First-principles data

tantalum trialuminide (space group I4/mmm), D022 structure, uniaxial tension along [100] at a constant hydrostatic tension of 2 GPa, all other stress components relaxed, stress and strain measured from the hydrostatic state | r2SCAN (remark: past the first instability in r2SCAN) | strain enthalpy (at 13.8% tensile strain) 170.7 meV/atom | strain enthalpy (at 15% tensile strain) 197.1 meV/atom | strain enthalpy (at 15.6% tensile strain) 210.0 meV/atom | strain enthalpy (at 16.2% tensile strain) 222.3 meV/atom | strain enthalpy (at 17.5% tensile strain) 210.9 meV/atom
zirconium mononitride (space group Fm$\bar{3}$m), uniaxial tension along [100] superimposed on a constant hydrostatic tensile stress of 2 GPa, other stress components relaxed, stress and strain relative to the hydrostatic state | r2SCAN | strain enthalpy (at 1% tensile strain) 1.7 meV/atom | strain enthalpy (at 2.5% tensile strain) 10.3 meV/atom | strain enthalpy (at 5% tensile strain) 37.6 meV/atom | strain enthalpy (at 7.5% tensile strain) 77.1 meV/atom